{"formula": "trigonal AlAs3Ga2", "sg": "No. 156", "case": "(11-20) face, 6.1 Å thick layer", "xc": "DFT-PBE", "conduction band minimum below the vacuum level [eV]": 4.79}
{"formula": "MoSSe", "sg": "P-3m1", "case": "sheet, 3 layers", "xc": "r2SCAN+rVV10", "remark": "doubtful", "conduction band minimum below the vacuum level [eV]": 3.96}